Computed values

diffusion of the interstitial B along the (112)[1-10] symmetric tilt grain boundary in θ-CuAl2 was studied in r²SCAN (remark: not checked against measurements), where its point-defect segregation energy from bulk CuAl₂ (negative if exothermic) equals 0.00 eV.